Simulation summary

harmonic transition-state theory on rev-vdW-DF2 run on dissociation of adsorbed N2H4 into adsorbed NH2NH and H on CO-precovered Mo(110) (12.5 CO per nm²), slab cell with a surface area of 1.12 nm² (remark: this method missed its lab check on clean surfaces' barriers; any barrier to entering the layer is left out) finished: log10 of the reactive uptake coefficient at 300 °C, excluding site blocking by the layer = -1.3
harmonic transition-state theory on r2SCAN+rVV10//rev-vdW-DF2 run on step 1,3-cyclohexadiene* → cyclo[CH2CHCHCHCHCH]* + H* on Ru(0001) bearing a precoverage of 2.9 PF3 per nm², 1.02 nm² cell, chd: 1,3-cyclohexadiene (remark: the same calculation in rev-vdW-DF2 missed its lab check on clean surfaces' barriers; any barrier to entering the layer is left out; may be too fast, as any rise to the separated fragments isn't counted) finished: log10 of the reactive uptake coefficient at 300 °C, excluding site blocking by the layer = 0.0
harmonic transition-state theory on r2SCAN+rVV10//rev-vdW-DF2 run on dissociation of adsorbed RhF6 into adsorbed RhF5 and F on NH-precovered Rh(111) (6.0 NH per nm²), slab cell with a surface area of 1.01 nm² (remark: the same calculation in rev-vdW-DF2 missed its lab check on clean surfaces' barriers; the layer rearranges into a higher form than its reference, and a lower one may exist; any barrier to entering the layer is left out; the slab's lower magnetic state isn't used; may be too fast, as any rise to the separated fragments isn't counted) finished: log10 of the reactive uptake coefficient at 300 °C, excluding site blocking by the layer = 0.0
harmonic transition-state theory on RPBE//rev-vdW-DF2 run on H abstraction from the hfac ligand, Ir(hfac)(CO)2* → Ir(CF3C(O)CC(CF3)O)(CO)2* + H*, on CH3-covered Ir(111) (6.2 nm⁻²), 1.61 nm² cell, hfac: hexafluoroacetylacetonate (remark: the barrier may be too high, as the path starts above the reactants' lowest state; may be too fast, as any rise to the separated fragments isn't counted) finished: log10 of the reactive uptake coefficient at 300 °C, excluding site blocking by the layer = -50.1
harmonic transition-state theory on r2SCAN+rVV10//rev-vdW-DF2 run on reaction Co(iPr-dad)2* → Co(CH3CH(CH3)NCHCNCH(CH3)CH3)(iPr-dad)* + H* on Si-terminated CoSi2(111) precovered with 4.0 CH3 per nm², 1.49 nm² cell, iPr-dad: 1,4-diisopropyl-1,4-diazabutadiene (remark: the same calculation in rev-vdW-DF2 missed its lab check on clean surfaces' barriers; the layer rearranges into a higher form than its reference, and a lower one may exist; any barrier to entering the layer is left out; may be too fast, as any rise to the separated fragments isn't counted) finished: log10 of the reactive uptake coefficient at 300 °C, excluding site blocking by the layer = -4.9
harmonic transition-state theory on optB88-vdW//rev-vdW-DF2 run on SiCl3–H bond-breaking step SiHCl3* → SiCl3* + H* on Si-terminated t-MoSi2(112) with 1.8 C6H6 nm⁻² preadsorbed, slab cell with a surface area of 1.65 nm² (remark: the same calculation in rev-vdW-DF2 missed its lab check on clean surfaces' barriers; any barrier to entering the layer is left out; only an estimate, as no saddle converged; may be too fast, as any rise to the separated fragments isn't counted) finished: log10 of the reactive uptake coefficient at 300 °C, excluding site blocking by the layer = -1.9
harmonic transition-state theory on r2SCAN+rVV10//rev-vdW-DF2 run on the reaction SiH3N(CH3)2* → N(CH3)2* + SiH3* on Ni/Si-terminated NiSi(111) precovered with 1.9 acac per nm², 1.54 nm² cell, acac: acetylacetonate (remark: the same calculation in rev-vdW-DF2 missed its lab check on clean surfaces' barriers; no saddle, and the path may rise further; may be too fast, as any rise to the separated fragments isn't counted) finished: log10 of the reactive uptake coefficient at 300 °C, excluding site blocking by the layer = -6.6